{"formula": "reaction Mo(CH2CHCH2)Cp(CO)* → Mo(CH2CHCH2)(CO)* + (Cp)* on Mo(321)", "xc": "harmonic transition-state theory on r2SCAN+rVV10//rev-vdW-DF2", "remark": "the same calculation in rev-vdW-DF2 missed its lab check on barriers; an adsorbate's ring lies on the surface, and has nearly left its metal; the saddle is mainly another motion than the bond's breaking", "base-10 logarithm of the forward reaction rate constant in s⁻¹ at 200 °C": 10.7, "base-10 logarithm of the forward reaction rate constant in s⁻¹ at 300 °C": 11.1, "base-10 logarithm of the forward reaction rate constant in s⁻¹ at 400 °C": 11.3}
{"formula": "the reaction Ir(C2H4)2(acac)* → Ir(C2H4)2* + acac* on Ir(111) precovered with 2.5 acac per nm²", "case": "1.61 nm² cell, acac: acetylacetonate", "xc": "harmonic transition-state theory on optB88-vdW//rev-vdW-DF2", "remark": "the same calculation in rev-vdW-DF2 missed its lab check on clean surfaces' barriers; the barrier may be far too high, as the path may not begin at the reactant's lowest pose; may be too fast, as any rise to the separated fragments isn't counted", "base-10 logarithm of the forward reaction rate constant in s⁻¹ at 200 °C": -5.9, "base-10 logarithm of the forward reaction rate constant in s⁻¹ at 300 °C": -3.3, "base-10 logarithm of the forward reaction rate constant in s⁻¹ at 400 °C": -1.4, "log10 of the reactive sticking coefficient at 300 °C, neglecting site blocking by the layer": -11.8}